Calculated properties

## the reaction Mo(cyclo[CCHCHCHCHCH])(C6H6)* → Mo(C6H6)* + cyclo[CCHCHCHCHCH]* on Mo(321)
r2SCAN+rVV10//rev-vdW-DF2 results
remark: the same calculation in rev-vdW-DF2 missed its lab check; the barrier may be too low, as DFT didn't follow the whole path; the barrier may be far too high, as the path may not begin at the reactant's lowest pose
energy barrier for the surface reaction from the adsorbed initial state: 0.74 eV

## reaction AlCpI2* → AlI2* + (Cp)* on Al-terminated θ-CuAl2(001)
rev-vdW-DF2 results
remark: this method missed its lab check; an adsorbate has partly split
energy barrier for the surface reaction from the adsorbed initial state: 0.47 eV

## decomposition of adsorbed Hf(HBr)NBr to adsorbed HfNBr and adsorbed HBr on Hf/N-terminated HfN(100)
r2SCAN+rVV10//rev-vdW-DF2 results
remark: the same calculation in rev-vdW-DF2 missed its lab check; the program warned about an electronic state; freeing the products takes more than this barrier; a reactant or product has no intact minimum; further bonds break past the saddle
energy barrier for the surface reaction from the adsorbed initial state: 0.18 eV

## decomposition of surface-bound BH2OC(CH3)(CHC(CH3)(O)) to adsorbed acetylacetonate and adsorbed BH2 on cobalt (0001), acac: acetylacetonate
rev-vdW-DF2 results
remark: this method missed its lab check
energy barrier for the surface reaction from the adsorbed initial state: 0.86 eV
transition-state level on the energy profile, with the gas-phase reactant as zero: -0.79 eV

## the reaction CCN* → CN* + C* on Ni-terminated δ-Ni2Si(100) (axes b < a < c)
r2SCAN+rVV10//rev-vdW-DF2 results
remark: the same calculation in rev-vdW-DF2 missed its lab check
energy barrier for the surface reaction from the adsorbed initial state: 1.05 eV

## *NO → *N + *O on TiSi2(021) (C49 phase, Si-terminated, a < c < b)
RPBE//rev-vdW-DF2 results
remark: the surface itself rearranges
energy barrier for the surface reaction from the adsorbed initial state: 0.08 eV

## CH3NH2(ads) → CH2NH2(ads) + H(ads) on Al3Sc(111) with mixed Al/Sc termination
r2SCAN+rVV10//rev-vdW-DF2 results
remark: the same calculation in rev-vdW-DF2 missed its lab check
energy barrier for the surface reaction from the adsorbed initial state: 1.49 eV
transition-state level on the energy profile, with the gas-phase reactant as zero: 0.26 eV

## surface reaction HCN* → CN* + H* on the Si-terminated IrSi(011) surface (axes b < a < c)
optB88-vdW//rev-vdW-DF2 results
remark: the same calculation in rev-vdW-DF2 missed its lab check
energy barrier for the surface reaction from the adsorbed initial state: 1.05 eV
transition-state level on the energy profile, with the gas-phase reactant as zero: -0.10 eV

## CCH2CH2CO(ads) → CCHCH2CO(ads) + H(ads) on the Ru(0001) surface
RPBE//rev-vdW-DF2 results
energy barrier for the surface reaction from the adsorbed initial state: 0.73 eV

## CH3NCH(ads) → CH2NCH(ads) + H(ads) on the Ir(111) surface
RPBE//rev-vdW-DF2 results
energy barrier for the surface reaction from the adsorbed initial state: 1.06 eV

## surface reaction SiH3N(CH3)2* → SiH2N(CH3)2* + H* on the Si-terminated PtSi(011) surface (axes b < a < c)
RPBE//rev-vdW-DF2 results
remark: DFT didn't follow the whole path
energy barrier for the surface reaction from the adsorbed initial state: 0.47 eV
transition-state level on the energy profile, with the gas-phase reactant as zero: 0.17 eV

## CH3NH2(ads) → CH2NH2(ads) + H(ads) on NiSi(111) with mixed Ni/Si termination
r2SCAN+rVV10//rev-vdW-DF2 results
remark: the same calculation in rev-vdW-DF2 missed its lab check; a much lower path may exist
energy barrier for the surface reaction from the adsorbed initial state: 1.92 eV
transition-state level on the energy profile, with the gas-phase reactant as zero: 0.23 eV

## the reaction Ni(acac)* → Ni(CH3C(O)CHC(CH2)O)* + H* on Ni(111), acac: acetylacetonate
RPBE//rev-vdW-DF2 results
energy barrier for the surface reaction from the adsorbed initial state: 1.32 eV

## dissociation of adsorbed SiClI2 into SiClI* and I* on Si-terminated t-MoSi2(112) (tetragonal)
r2SCAN+rVV10//rev-vdW-DF2 results
remark: the same calculation in rev-vdW-DF2 missed its lab check
energy barrier for the surface reaction from the adsorbed initial state: 0.04 eV

## the reaction CCHCHC(C)O* → CCHCHCC* + O* on Rh(211)
rev-vdW-DF2 results
remark: this method missed its lab check
energy barrier for the surface reaction from the adsorbed initial state: 1.45 eV

## splitting of Al(CH3)I* into AlI* and CH3* on Al-terminated γ-TiAl(110)
RPBE//rev-vdW-DF2 results
energy barrier for the surface reaction from the adsorbed initial state: 0.42 eV

## elementary step cyclo[C(CH2CH3)(SiI3)CHCHCHCH]_ads → cyclo[C(CH2CH3)(SiI2)CHCHCHCH]_ads + I_ads at the Si-terminated NiSi2(111) surface
optB88-vdW//rev-vdW-DF2 results
remark: the same calculation in rev-vdW-DF2 missed its lab check; the barrier may be too low, as DFT didn't follow the whole path
energy barrier for the surface reaction from the adsorbed initial state: 0.76 eV
transition-state level on the energy profile, with the gas-phase reactant as zero: -0.47 eV

## surface dissociation of adsorbed B2 to 2 adsorbed B atoms on the silicon-terminated (10-12) facet of TaSi2
rev-vdW-DF2 results
remark: this method missed its lab check; the surface itself rearranges; a lower path, on which other bonds change too, may exist
energy barrier for the surface reaction from the adsorbed initial state: 0.94 eV

## elementary step Al(CH3)I2* + * → AlI2* + CH3* on Al-terminated Al3Ta(110)
r2SCAN+rVV10//rev-vdW-DF2 results
remark: the same calculation in rev-vdW-DF2 missed its lab check; the saddle has no imaginary mode on a rigid slab
energy barrier for the surface reaction from the adsorbed initial state: 0.67 eV
transition-state level on the energy profile, with the gas-phase reactant as zero: -1.64 eV

## B atom transfer from adsorbed BBB to the Al-terminated Al3Ti(110) surface, leaving B2*
optB88-vdW//rev-vdW-DF2 results
remark: the same calculation in rev-vdW-DF2 missed its lab check; the surface itself rearranges; the saddle has no imaginary mode on a rigid slab
energy barrier for the surface reaction from the adsorbed initial state: 1.27 eV

## breakdown of SiCl(CH3)2 already adsorbed on tungsten (110) into SiClCH3* and CH3*
r2SCAN+rVV10//rev-vdW-DF2 results
remark: the same calculation in rev-vdW-DF2 missed its lab check; further bonds break past the saddle
energy barrier for the surface reaction from the adsorbed initial state: 0.55 eV

## Ta(NH3)Cl2* → Ta(HCl)(NH2)Cl* on the N-terminated ε-TaN(10-11) surface
RPBE//rev-vdW-DF2 results
remark: further bonds break past the saddle
energy barrier for the surface reaction from the adsorbed initial state: 2.02 eV

## formation of CH3* and NH2* from CH3NH2* on the Mo/N-terminated (001) facet of β-phase Mo2N
rev-vdW-DF2 results
remark: this method missed its lab check
energy barrier for the surface reaction from the adsorbed initial state: 2.10 eV
transition-state level on the energy profile, with the gas-phase reactant as zero: 0.62 eV

## the reaction CH3CC* → CH2CC* + H* on Al/Co-terminated CoAl(110)
optB88-vdW//rev-vdW-DF2 results
remark: the same calculation in rev-vdW-DF2 missed its lab check
energy barrier for the surface reaction from the adsorbed initial state: 1.05 eV

## PH3(ads) → PH2(ads) + H(ads) on NiAl(110) with mixed Al/Ni termination
optB88-vdW//rev-vdW-DF2 results
remark: the same calculation in rev-vdW-DF2 missed its lab check
energy barrier for the surface reaction from the adsorbed initial state: 0.38 eV
transition-state level on the energy profile, with the gas-phase reactant as zero: -0.50 eV

## decomposition of adsorbed C2H5 to adsorbed CH3 and adsorbed CH2 on Al/Rh-terminated RhAl(110)
RPBE//rev-vdW-DF2 results
energy barrier for the surface reaction from the adsorbed initial state: 1.50 eV

## dissociation of adsorbed SiFN(CH3)2 into SiN(CH3)2* and F* on Si-terminated t-WSi2(112) (tetragonal)
rev-vdW-DF2 results
remark: this method missed its lab check
energy barrier for the surface reaction from the adsorbed initial state: 0.86 eV

## Ti(NH3)Cl(ads) → Ti(NH3)(ads) + Cl(ads) on TiN(100) with mixed N/Ti termination
optB88-vdW//rev-vdW-DF2 results
remark: the same calculation in rev-vdW-DF2 missed its lab check; the top lies below the separated reactants or products
energy barrier for the surface reaction from the adsorbed initial state: 0.83 eV

## Cl atom transfer from adsorbed CH3Cl to the Si-terminated CoSi2(111) surface, leaving CH3*
rev-vdW-DF2 results
remark: this method missed its lab check
energy barrier for the surface reaction from the adsorbed initial state: 1.00 eV
transition-state level on the energy profile, with the gas-phase reactant as zero: 0.71 eV

## CH3C(CH2)NH2(ads) → CH3C(CH2)NH(ads) + H(ads) on the Cu(111) surface
rev-vdW-DF2 results
remark: this method missed its lab check
energy barrier for the surface reaction from the adsorbed initial state: 1.25 eV
transition-state level on the energy profile, with the gas-phase reactant as zero: 0.40 eV

## reaction RhCp(CO)2* → RhCp(CO)* + CO* on Si-terminated MnP-type RhSi(011) (axes b < a < c)
r2SCAN+rVV10//rev-vdW-DF2 results
remark: the same calculation in rev-vdW-DF2 missed its lab check; the barrier may be too low, as DFT didn't follow the whole path
energy barrier for the surface reaction from the adsorbed initial state: 0.48 eV
transition-state level on the energy profile, with the gas-phase reactant as zero: -1.74 eV